{"compound": "an S vacancy with added 2 H near the interface of amorphous HfO2 on monolayer MoS2", "system": "1.5 Å into the monolayer MoS2 from interface 1", "method": "r2SCAN+rVV10", "remark": "one site in one model; the passivant doesn't stay bonded at the defect; its depth differs with its charge; this method missed its lab check", "oxygen-hydrogen bond length, charge state +2 [Å]": 0.969, "harmonic O-H stretching-mode wavenumber (q = +2) [1/cm]": 3705, "O-H stretching-mode wavenumber including anharmonicity, charge state +2 [1/cm]": 3535, "harmonic O–²H stretching frequency, charge state +2 [1/cm]": 2697, "anharmonic O-deuterium stretching vibrational frequency in the +2 charge state [1/cm]": 2606}
{"compound": "near-interfacial C-on-O defect (H added) in Al2O3 (amorphous) on In2O3(001) (bixbyite)", "system": "6.2 Å into the bixbyite In2O3 from interface 1", "method": "r²SCAN", "remark": "one site in one model; the passivant doesn't stay bonded at the defect; its depth differs with its charge; this method missed its lab check", "oxygen-hydrogen bond length, charge state +7 [Å]": 0.978, "harmonic O-H stretching-mode wavenumber (q = +7) [1/cm]": 3494, "O-H stretching-mode wavenumber including anharmonicity, charge state +7 [1/cm]": 3259, "harmonic O–²H stretching frequency, charge state +7 [1/cm]": 2543, "anharmonic O-deuterium stretching vibrational frequency in the +7 charge state [1/cm]": 2419}
{"compound": "O vacancy with added H and OH near the interface of SiO2 on Si(001) (model 3)", "system": "0.4 Å into the amorphous SiO2 from interface 1", "method": "r²SCAN", "remark": "one site in one model; its depth differs with its charge; this method missed its lab check", "oxygen-hydrogen bond length, charge state 0 [Å]": 0.970, "harmonic O-H stretching-mode wavenumber (q = 0) [1/cm]": 3568, "O-H stretching-mode wavenumber including anharmonicity, charge state 0 [1/cm]": 3322, "harmonic O–²H stretching frequency, charge state 0 [1/cm]": 2597, "anharmonic O-deuterium stretching vibrational frequency in the 0 charge state [1/cm]": 2467}
{"compound": "N_O + H near the interface of amorphous HfO2 on amorphous In2O3", "system": "0.6 Å into the amorphous In2O3 from interface 1", "method": "r²SCAN", "remark": "one site in one model; the passivant doesn't stay bonded at the defect; its depth differs with its charge; this method missed its lab check", "oxygen-hydrogen bond length, charge state +6 [Å]": 0.975, "harmonic O-H stretching-mode wavenumber (q = +6) [1/cm]": 3562, "O-H stretching-mode wavenumber including anharmonicity, charge state +6 [1/cm]": 3341, "harmonic O–²H stretching frequency, charge state +6 [1/cm]": 2593, "anharmonic O-deuterium stretching vibrational frequency in the +6 charge state [1/cm]": 2476}
{"compound": "Ti on Ga's site with added H near the interface of amorphous Al2O3 on β-Ga2O3(-201)", "system": "2.3 Å into the β-Ga2O3 from interface 1", "method": "r²SCAN", "remark": "one site in one model; its depth differs with its charge; this method missed its lab check", "oxygen-hydrogen bond length, charge state +2 [Å]": 0.976, "harmonic O-H stretching-mode wavenumber (q = +2) [1/cm]": 3570, "O-H stretching-mode wavenumber including anharmonicity, charge state +2 [1/cm]": 3366, "harmonic O–²H stretching frequency, charge state +2 [1/cm]": 2599, "anharmonic O-deuterium stretching vibrational frequency in the +2 charge state [1/cm]": 2491}
{"compound": "a Si dangling bond (backed by three Si) with added OH near the interface of Al2O3 on Si(001)", "system": "0.6 Å into the Si from interface 2, the lower (001) face of Si against Al2O3", "method": "r²SCAN", "remark": "one site in one model; its depth differs with its charge; this method missed its lab check", "oxygen-hydrogen bond length, charge state 0 [Å]": 0.972, "harmonic O-H stretching-mode wavenumber (q = 0) [1/cm]": 3632, "O-H stretching-mode wavenumber including anharmonicity, charge state 0 [1/cm]": 3428, "harmonic O–²H stretching frequency, charge state 0 [1/cm]": 2644, "anharmonic O-deuterium stretching vibrational frequency in the 0 charge state [1/cm]": 2536}